Simulation summary

HfZrSiGeO<sub>8</sub> [I-4m2, #119] by WC → conduction-band effective mass 1.92 m0
Ca<sub>2</sub>Cd<sub>2</sub>P<sub>3</sub> [C2/m, #12] by PBEsol → conduction-band effective mass 0.23 m0
Mg<sub>4</sub>In<sub>2</sub>AsPN<sub>8</sub> [Pm, #6] by MS-B86bl → conduction-band effective mass 0.23 m0
Cs2In2As2O [C2/m] by SCAN → conduction-band effective mass 0.18 m0
hafnium diselenide [Pca2<sub>1</sub>, #29] by PBEsol → conduction-band effective mass 0.57 m0
SnSi5N8 [Pm] by MS2 → conduction-band effective mass 0.52 m0
V<sub>2</sub>MoWO<sub>10</sub> [P-4, #81] by BEEF-vdW (remark: doubtful: the gap is so narrow that the bands may be inverted) → conduction-band effective mass 1.23 m0
lutetium oxybromide [R-3m, #166] by rVV10 (remark: doubtful) → conduction-band effective mass 0.41 m0
Al<sub>2</sub>TeSe<sub>4</sub> [I4/m, #87] by LDA (remark: doubtful) → conduction-band effective mass 0.24 m0
W<sub>2</sub>MoSe<sub>2</sub>S<sub>2</sub>Te<sub>2</sub> [Cm, #8] by r2SCAN+D3(BJ) (remark: doubtful) → conduction-band effective mass 0.63 m0
CsCdTlCl<sub>6</sub> [P312, #149] by HSE06 → conduction-band effective mass 1.01 m0
Rb<sub>2</sub>MgHF<sub>3</sub> [Immm, #71] by PBEsol → conduction-band effective mass 0.70 m0
Cd<sub>5</sub>Se<sub>4</sub>Te [I-4, #82] by GAM → conduction-band effective mass 0.07 m0
Cu2SiSe2S [Cmc21] by r2SCAN → conduction-band effective mass 0.18 m0
Li2TiF6 [P-31m] by PBEsol (remark: doubtful) → conduction-band effective mass 8.95 m0
CsAlSe2 [C2/c] by WC → conduction-band effective mass 0.27 m0
B<sub>8</sub>C<sub>4</sub>Se<sub>3</sub>S [C2, #5] by r2SCAN → conduction-band effective mass 0.34 m0
alpha-magnesium chloride by rev-vdW-DF2 → conduction-band effective mass 0.37 m0
Ba<sub>2</sub>SnTeS<sub>6</sub> [Pmn2<sub>1</sub>, #31] by PBEsol+SOC → conduction-band effective mass 0.68 m0
LaH<sub>2</sub>I [P-3m1, #164], sheet, 2-layer-thick film by rVV10 → conduction-band effective mass 1.30 m0
Hg2Zn2STe3 [Cm] by HSE12 → conduction-band effective mass 0.08 m0
BeZnS<sub>2</sub> [Pmn2<sub>1</sub>, #31] by PBEsol+D3 → conduction-band effective mass 0.39 m0
ordered Y2Te0.5S0.5Se2 [#8] by mBEEF → conduction-band effective mass 0.46 m0
Ge2STe [Pmc21] by rSCAN (remark: doubtful) → conduction-band effective mass 0.23 m0